Calculated properties

At the r2SCAN+rVV10 level, the reaction Ga-O + NH3 → Ga-NH2 + H-O of one molecule with one Ga-O bond in InGaZnO4 in the amorphous state (at one 1.84 Å bond picked as typical, with the attacked Ga bonded to 4 O, and the leaving O to 2 Ga and 1 Zn at angles of 118° and 122° to the bond, with the molecule beside it, before it reacts) (remark: a learned potential made the glass; other bonds change too) shows a Ga–O distance (attacked atom to leaving atom) of 1.84 Å, a distance between the attacked Ga and the N of the molecule of 3.35 Å, a N(molecule)–H(transferred) distance of 1.02 Å and an internuclear distance r from the migrating H to the leaving-group O of 2.30 Å.